Simulation summary

Q: What does r2SCAN meta-GGA give for hydrogen–vacancy complex (one H in V_O) in amorphous InGaZnO4 quenched at a rate of 270 K ps⁻¹ (charge +1, with H bonded to Ga at 1.57 Å, and 2.73 Å from the nearest O) (remark: a learned potential made the glass; this method's wavenumbers just missed their lab check)?
A: The highest harmonic wavenumber of H is 1854 cm-1 and the Bader charge of H is -0.42 e.